DFT results

Task: estimate the HSE06@PBE result for defect chalcopyrite Ga2HgS4 (space group I-4).
Answer: computed minimum direct energy gap 2.680 eV
Experimentally, it has a smallest direct gap of 2.84 eV.

Q: What does PET-OMat-S (machine-learned potential) give for galena (PbS) (-1.2% uniaxial strain along [001])?
A: The lowest optical-branch frequency at the BZ center (negative for an imaginary mode) is 39.86 cm^-1.